Calculated properties

At the r2SCAN+rVV10 level, (C_Te–V_Te) pair, both in one Te plane, in free-standing trigonal-prismatic (2H) monolayer MoTe2 (remark: such values missed their lab check) shows an E(0/1+) - E_VBM of -0.15 eV, an E_CBM - E(0/1+) of 1.32 eV, a vacuum-aligned ε(+1/0) of -5.23 eV, an E(1-/0) - E_VBM of 0.78 eV, an E_CBM - E(1-/0) of 0.40 eV and a vacuum-aligned ε(0/-1) of -4.30 eV.
According to r2SCAN with HSE06 band edges + a hydrogenic model with r2SCAN's band mass, Mg on Ga's site in Ga3AlP4 in P-43m (an ordered alloy) (remark: this method missed its lab check) has an E(1-/0) - E_VBM of 0.08 eV and an E_CBM - E(1-/0) of 2.21 eV.
According to r2SCAN, Lu on Hf's site next to interstitial Cu in monoclinic HfO2 in P21/c (in its lowest form at each charge) (remark: not checked against measurements) has an E(0/1+) - E_VBM of 1.96 eV, a dε(+1/0)/dP, referenced to the VBM of -4 meV/GPa and a pressure coefficient of E_C − ε(+1/0) of 9 meV/GPa.
According to HISS, N on C's site next to interstitial N in 4H-SiC in P63mc (on the quasi-cubic site of C, net spin 1 μB at charge +1 and 0 μB at charge 0, in a metastable form at charge 0) (remark: it has rearranged away from the named sites; this method missed its lab check) has an E(0/1+) - E_VBM of 1.89 eV and an E_CBM - E(0/1+) of 1.79 eV.
At the r2SCAN level, Zr on Si's site next to interstitial Li in α-quartz SiO2 in P3221 (in its lowest form at each charge) (remark: not checked against measurements) shows an E(0/1+) - E_VBM of 5.28 eV, a dε(+1/0)/dP, referenced to the VBM of 124 meV/GPa and a pressure coefficient of E_C − ε(+1/0) of -31 meV/GPa.
According to r2SCAN+rVV10 on r2SCAN geometries, interstitial Au in a-SiN:H with 20 at.% H (averaged over the lowest-energy site in each cell) (remark: not checked against measurements; the glass is a bond-switching model; the guest binds to a flaw of the glass in some cells) has an E(1-/1+) - E_VBM of 2.02 eV.
According to r2SCAN with HSE06 band edges, W on La's site in cubic La2O3 in Ia-3 (on the 24d site with 6 O neighbours at a mean 2.45 Å) (remark: spin-orbit coupling matters here, and is left out; less sure for a partly filled d or f shell; r2SCAN misplaces the host's 4f levels; the host's gap may be too narrow) has an E(2+/3+) - E_VBM of 3.19 eV, an E_CBM - E(2+/3+) of 1.73 eV, an E(1+/2+) - E_VBM of 3.52 eV, an E_CBM - E(1+/2+) of 1.40 eV, an E(0/1+) - E_VBM of 3.85 eV and an E_CBM - E(0/1+) of 1.07 eV.
At the HSE06 level, O_i defect in amorphous In-Ga-Zn oxide, cation ratio In:Ga:Zn = 3:2:1 (at a site where it rests at charge 0 as a peroxide ion, with O bonded to Ga at 1.89 Å, Ga at 2.06 Å, and O bonded to Ga at 2.08 Å, In at 2.15 Å, In at 2.34 Å) (remark: a learned potential made the glass; not checked against measurements, and a related check on crystals missed; one site in one model) shows an E(2-/0) - E_VBM of 1.63 eV.
According to r2SCAN with HSE06 band edges, the palladium interstitial in InAl7N8 in Cm (atomically ordered alloy) (remark: a lower state may be missing; less sure for a partly filled d or f shell; the host's gap may be too narrow) has an E(0/1+) - E_VBM of 1.67 eV and an E_CBM - E(0/1+) of 2.86 eV.
According to DD-r2SCAN, tin on the gallium site paired with carbon on the oxygen site in beta-gallium(III) oxide in C2/m (lowest-energy configuration for each charge state) (remark: its two charges lie on unlike sites or axes; not checked against measurements) has an E(1-/1+) - E_VBM of 3.90 eV, a dε(+1/-1)/dP, referenced to the VBM of 16 meV/GPa and a pressure coefficient of E_C − ε(+1/-1) of 29 meV/GPa.
According to PBEsol on r2SCAN geometries, an interstitial W in organosilicate glass (SiCOH) where methyl groups number one-third of the Si atoms (averaged over the lowest-energy site in each cell) (remark: not checked against measurements; the glass is a bond-switching model) has an E(1+/2+) - E_VBM of 1.64 eV and an E(0/1+) - E_VBM of 2.35 eV.
According to DD-r2SCAN, a missing oxygen atom paired with germanium on the aluminum site in sapphire (aluminum oxide) (total magnetic moment 1 μB for q = 0 and 0 μB for q = -1) has an E(1-/0) - E_VBM of 7.27 eV and an E_CBM - E(1-/0) of 2.87 eV.
At the HSE06 level, Ce on Si's site in alpha-Si3N4 in P31c (on the 6c site with 4 N neighbours at a mean 1.74 Å) (remark: less sure for a partly filled d or f shell; the carriers may be the host's own; a charge may not be stable; the host's gap may be too narrow; not checked against measurements) shows an E(0/2+) - E_VBM of 0.98 eV and an E_CBM - E(0/2+) of 5.15 eV.
At the DD-RSH-CAM level, gold on the lead site in tetragonal PTO in P4mm (remark: spin-orbit coupling matters here, and is left out; less sure for a partly filled d or f shell; this method missed its lab check) shows an E(1-/1+) - E_VBM of 1.40 eV and an E_CBM - E(1-/1+) of 2.46 eV.
At the r2SCAN+rVV10 + SOC level, Mg on S's site in free-standing monolayer 2H-MoS2 (remark: such values missed their lab check) shows an E(1-/0) - E_VBM of 1.63 eV, an E_CBM - E(1-/0) of 0.10 eV and a vacuum-aligned ε(0/-1) of -4.49 eV.
According to HISS, the oxygen–vacancy pair in cubic diamond (carbon) (total magnetic moment 3 μB for q = -1 and 2 μB for q = -2) (remark: the spin is unsure; this method missed its lab check) has an E(2-/1-) - E_VBM of 5.44 eV and an E_CBM - E(2-/1-) of 0.58 eV.
At the r2SCAN with HSE06 band edges level, the silver interstitial in boron carbide in Cm (remark: a lower state may be missing; less sure for a partly filled d or f shell; the host's gap may be too narrow) shows an E(1-/1+) - E_VBM of 2.73 eV and an E_CBM - E(1-/1+) of 1.07 eV.
According to r2SCAN, a missing aluminum atom paired with nitrogen on the oxygen site in rhombohedral perovskite LAO (lowest-energy configuration for each charge state) (remark: not checked against measurements) has an E(1+/2+) - E_VBM of 0.96 eV.
According to HISS, Co on Ti's site in rutile TiO2 in P42/mnm (net spin 3 μB at charge +2 and 2 μB at charge +1) (remark: the same atoms are lower as another defect; one charge is never the lowest (negative U); depends on the cell's size; the host itself traps this carrier about as well; this method missed its lab check) has an E(1+/2+) - E_VBM of 1.04 eV and an E_CBM - E(1+/2+) of 3.11 eV.
According to r2SCAN, sulfur on the nitrogen site paired with lithium on the gallium site in gallium(III) nitride (total magnetic moment 2 μB for q = +1 and 1 μB for q = 0) (remark: one charge would lose its carrier to a band; this method missed its lab check) has an E(0/1+) - E_VBM of -0.04 eV and an E_CBM - E(0/1+) of 2.40 eV.
At the DD-RSH-CAM level, interstitial Cl in Al8SbAs7 in F-43m (an ordered alloy) (remark: a lower state may be missing; this method missed its lab check) shows an E(1-/1+) - E_VBM of 0.74 eV and an E_CBM - E(1-/1+) of 1.04 eV.
According to DD-RSH-CAM, the phosphorus interstitial in ceria (cerium dioxide) in Fm-3m (remark: a lower state may be missing; r2SCAN misplaces the host's 4f levels; this method missed its lab check) has an E(1-/4+) - E_VBM of 3.81 eV and an E_CBM - E(1-/4+) of 1.33 eV.
According to DD-RSH-CAM, the nickel interstitial in zinc-blende ZnS (remark: a lower state may be missing; less sure for a partly filled d or f shell; this method missed its lab check) has an E(1+/2+) - E_VBM of 1.71 eV and an E_CBM - E(1+/2+) of 2.38 eV.
At the DD-PBE0 on r2SCAN geometries level, an isolated Rh atom dissolved in bond-switching-generated amorphous SiO2 of standard density (averaged over the lowest-energy site in each cell) (remark: not checked against measurements; the glass is a bond-switching model) shows an E(2+/3+) - E_VBM of 0.41 eV, an E(1+/2+) - E_VBM of 3.15 eV, an E(0/1+) - E_VBM of 6.70 eV and an E(1-/0) - E_VBM of 8.01 eV.